Computed values

GGA-PBEsol gives Ga₆Co₅ [Immm] ([100] axis strained uniaxially by +1%) a cell volume per atom of 12.4 Å3/atom.

GGA-PBEsol predicts that Al₃Fe₂RhHf₃ [P6̄2m] has an elastic stiffness c33 of 181.1 GPa, an elastic stiffness c44 of 94.72 GPa, a ν_H of 0.343, a longitudinal sound velocity v_l (polycrystalline) of 4.918 km s⁻¹, a shear sound speed (polycrystalline) of 2.405 km s⁻¹ and a Debye characteristic temperature from elastic data of 322.3 K.